Simulation summary

1. clean (0001) facet of Ru, reaction imidazole → N2C3H3* + H* (by N-H scission), 1.01 nm² periodic slab model: RPBE//r2SCAN+rVV10 (remark: r2SCAN+rVV10 missed its lab check on barriers) Ea from the adsorbed state 0.73 eV, transition-state energy relative to the separated reactants 0.51 eV
2. distorted bare cubic TaN(100) surface, reaction HfCl4 → HfCl3* + Cl* at a full inhibitor layer of aniline (bound by aniline → C6H6N* + ½ H2; 3.9 per nm²), less one molecule per cell,, 1.54 nm² periodic slab model: rev-vdW-DF2//r2SCAN+rVV10 (remark: not checked against measurements; its electronic state is in doubt; the ideal slab's distortion is peculiar to this cell) transition-state energy relative to the separated reactants -1.72 eV, Ea from the adsorbed state 0.85 eV, reaction energy with the products still adsorbed, referenced to the separated reactants -2.60 eV
3. adsorbate-free amorphous HfO₂, reaction Ru(PhEt)(Et-chd) → Ru(PhEt)* + Et-chd (Ru(PhEt)(Et-chd) = (1-ethyl-1,4-cyclohexadiene)(ethylbenzene)ruthenium), 1.19 nm² periodic slab model: r2SCAN+rVV10 (remark: this method missed its lab check on barriers; a lower path may exist; crowded by its periodic images; one patch of a glass that a learned potential made) Ea from the adsorbed state 1.59 eV, transition-state energy relative to the separated reactants -0.16 eV
4. TiN(111) capped by 1 ML O in the next-layer N positions, with one in three O bearing H, reaction O-H* + Hf(MeCp)2Me(OMe) → O-Hf(MeCp)2Me* + MeOH (Hf(MeCp)2Me(OMe) = methoxo(methyl)bis(methylcyclopentadienyl)hafnium), 1.62 nm² periodic slab model: optB88-vdW//r2SCAN+rVV10 (remark: not checked against measurements) reaction energy with the products still adsorbed, referenced to the separated reactants -0.70 eV, overall reaction energy, separated reactants to separated products 0.12 eV, ΔEr for non-interacting reactants going to non-interacting products, with the surface annealed -0.09 eV, product desorption energy 0.82 eV
5. clean (110) facet of W, tricarbonyl(trimethylenemethane)ruthenium adsorbed on a full inhibitor layer of aniline (bound by aniline → C6H6N* + ½ H2; 2.7 per nm²), less one molecule per cell,, 1.48 nm² periodic slab model: rev-vdW-DF2//r2SCAN+rVV10 (remark: not checked against measurements) ΔE_ads for the molecularly adsorbed state (negative = stable) -2.69 eV
6. clean (111) facet of Cu, reaction HfCl4 → HfCl3* + Cl* at a full inhibitor layer of CF3C2H4SH (bound by CF3C2H4SH → C3H4SF3* + ½ H2; 6.1 per nm²), less one molecule per cell,, 1.48 nm² periodic slab model: rev-vdW-DF2//r2SCAN+rVV10 (remark: not checked against measurements; the inhibitors move aside, over an unknown barrier; the reference layer relaxed to a lower form) reaction energy with the products still adsorbed, referenced to the separated reactants 1.22 eV
7. amorphous Si₃N₄ surface with 4.3 NH₂ nm⁻² and 4.3 NH nm⁻², reaction Mo(CO)6 → MoC6O6(NH2)* (in which the surface's Si-N bond parts, with what it took from the surface in brackets) at a full inhibitor layer of octylphosphonic acid (bound by OctPO3H2 + NH2* → PC8H18O3* + NH3; 4.3 per nm²), at a gas pressure of 10 Pa, in a 1.16 nm² simulation cell: transition-state theory on optB88-vdW//r2SCAN+rVV10 (remark: not checked against measurements; from a constrained structure, not a true saddle; its edge-sharing tetrahedra may be unusually reactive; one patch of a glass that a learned potential made; other bonds change too; the final products' energy is unknown; the slab has a lower form; with estimated vibrations) log10 of the net rate per site in s⁻¹ at 150 °C, ignoring competing reactions -95.5, log10 of the net rate per site in s⁻¹ at 250 °C, ignoring competing reactions -77.3, log10 of the net rate per site in s⁻¹ at 350 °C, ignoring competing reactions -64.9
8. Si0.5Ge0.5(100)-(2×1), with one H on each dimer atom, reaction Ge-H* + RuCp2 → Ge-Ru(C5H5)* + CpH (RuCp2 = bis(cyclopentadienyl)ruthenium), 1.22 nm² cell: optB88-vdW//r2SCAN+rVV10 (remark: r2SCAN+rVV10 missed its lab check on barriers; one random arrangement of the alloy) Ea from the adsorbed state 1.66 eV, transition-state energy relative to the separated reactants 0.96 eV
9. wurtzite-type CoO(0001) surface with a bridging OH coverage of 5.7 nm⁻² (model of the native oxide of Co), reaction Ru(tmm)(CO)3 → C7H5O3Ru* + H* (by C-H scission, and then H2O leaves to the gas; Ru(tmm)(CO)3 = tricarbonyl(trimethylenemethane)ruthenium) at a full inhibitor layer of ethanol (bound by EtOH + OH* → C2H5O* + H2O; 5.7 per nm²), less one molecule per cell,, 1.40 nm² periodic slab model: rev-vdW-DF2//r2SCAN+rVV10 (remark: not checked against measurements; from a constrained structure, not a true saddle; the inhibitors move aside, over an unknown barrier; this method nearly closes the oxide's gap) transition-state energy relative to the separated reactants 1.80 eV, Ea from the adsorbed state 2.09 eV, ΔETS, inhibited minus uninhibited surface, each at its best site 1.47 eV
10. a-SiO₂ (4.1 OH/nm²), reaction [C4H10O2Si]H* + Ru(EtCp)2 → [C4H10O2Si]Ru(EtCp)* + EtCpH (Ru(EtCp)2 = bis(ethylcyclopentadienyl)ruthenium) at a full inhibitor layer of butyltrihydroxysilane (bound by Si(nBu)(OH)3 + H* → SiC4H11O2* + H2O; 2.8 per nm²), at a gas pressure of 10 Pa, in a 1.45 nm² simulation cell: transition-state theory on r2SCAN+rVV10 (remark: not checked against measurements; one patch of a glass that a learned potential made; the slab has a lower form; with estimated vibrations) log10 of the frequency factor for desorption of the gaseous product in s⁻¹ at 250 °C 20.5
11. hydroxylated monoclinic ZrO₂(1̄11) with 4.5 bridging OH nm⁻², MoCl5 adsorbed on a full inhibitor layer of ethanol (bound by EtOH + OH* → C2H5O* + H2O; 4.5 per nm²), less one molecule per cell,, 1.33 nm² periodic slab model: optB88-vdW//r2SCAN+rVV10 (remark: not checked against measurements; includes a rearrangement of the surface) ΔE_ads for the molecularly adsorbed state (negative = stable) -1.77 eV
12. clean (110) facet of Mo, reaction Ru(cymene)(chd) → Ru(chd)* + cymene* (Ru(cymene)(chd) = (1,3-cyclohexadiene)(p-cymene)ruthenium), at a gas pressure of 10 Pa, in a 1.12 nm² simulation cell: transition-state theory on optB88-vdW//r2SCAN+rVV10 (remark: r2SCAN+rVV10 missed its lab check on sticking probabilities; a by-product's leaving isn't counted; a higher saddle may lie on the way; crowded by its periodic images; the adsorbed molecule has a nearly broken bond; the product can fall back, so it assumes a further step that takes 1 s; with estimated vibrations) log10 of the net rate per site in s⁻¹ at 150 °C, ignoring competing reactions -13.7, log10 of the net rate per site in s⁻¹ at 250 °C, ignoring competing reactions -10.7, log10 of the net rate per site in s⁻¹ at 350 °C, ignoring competing reactions -8.7, log10 of the net rate per site in s⁻¹ at 450 °C, ignoring competing reactions -7.2